First-principles data

compound  case  theory  remark  partial charge of the attacked silicon from Bader analysis [e]  net atomic charge of the leaving C from Bader analysis [e]  Bader charge on the F atom of the molecule [e]  net atomic charge of the transferred H from Bader analysis [e]
amorphous SiCN:H dielectric whose H atomic fraction is 39% (represented by Si36N22C28H54)  reaction Si-CH3 + HF → Si-F + CH4 of one molecule with one Si-CH3 bond, at one 1.87 Å bond picked as typical, with the attacked Si bonded to 1 H and 3 C, and the leaving C to 3 H and 1 Si at angles of 105°, 113° and 114° to the bond, at the transition state  r2SCAN+rVV10  the glass is a bond-switching model  2.74  -0.59  -0.79  0.37